First-principles data

According to HSE06 on r2SCAN geometries, an O atom (bonded to 3 In at 2.02 to 2.11 Å) in a-InGaZnO4 obtained at a quenching rate of 270 K ps⁻¹ (pristine structure from quench run 6) (remark: such values missed their lab check; a learned potential made the glass) has an oxygen-17 quadrupolar coupling C_Q of 4.83 MHz.